Calculated properties

TlSbO2 [C2/c], at a temperature of 300 K by r²SCAN+rVV10 => frequency below which heat is carried (50%) 32 cm-1, frequency below which heat is carried (90%) 337 cm-1
MgHfN2 [R-3m] by HSE => electronic permittivity 6.69, refractive index 2.59, birefringence 0.328, reflectance below the gap 0.196, electronic polarisability 7.01 Å³ per formula unit
M-type GdTaO4 [C2/c] by r²SCAN => thermal expansion at 300 K (a) 17.9 ppm/K, thermal expansion at 300 K (b) 10.6 ppm/K, thermal expansion at 300 K (c) 9.4 ppm/K
Zr3Al4C6 [R-3m], electrons by r²SCAN + SOC (remark: The undoped crystal's own electrons and holes change the coefficient by 10 μV/K or more up to 10²¹ per cm³ at 300 K, up to 10²¹ at 600 K and up to 10²¹ at 900 K, and the second set's often at heavier doping and lower temperature too. Those values, of which some even have their sign reversed, hang on the overlap, and on giving electrons and holes the same relaxation time. r2SCAN can close a real gap. HSE06 gives these bands no gap) => Seebeck coefficient at 300 K (doping 1e+18 per cm³) 2 μV/K, Seebeck coefficient at 300 K (doping 1e+19 per cm³) 2 μV/K, Seebeck coefficient at 300 K (doping 1e+20 per cm³) 2 μV/K, Seebeck coefficient at 300 K (doping 1e+21 per cm³) -2 μV/K
CaCo3(CO3)4 [P1] by r²SCAN+U and HSE06 => electronic permittivity 3.03, ionic permittivity 6.28, refractive index 1.74, birefringence 0.204, reflectance below the gap 0.073, electronic polarisability 19.9 Å³ per formula unit
RhPSe [P2_13] by r²SCAN => mean static permittivity 20.5, mean polar phonon 43 meV, mean phonon 31 meV
MgAl2Si2 [P-3m1] by r²SCAN => highest mode slope 5.6 cm-1/GPa, highest mode Gruneisen parameter 0.98, least Gruneisen parameter of modes from 50 cm-1 0.88, bulk modulus 68 GPa
Rb3CuO2 [P2_1/c] by r²SCAN => electronic permittivity 3.20, ionic permittivity 4.87, refractive index 1.79, birefringence 0.020, reflectance below the gap 0.080, electronic polarisability 14.3 Å³ per formula unit